Ti8CuPdZn2 intermetallic (I4/mmm)
functional: PET-OMAD-S (machine-learned potential)
bulk modulus K: 118 GPa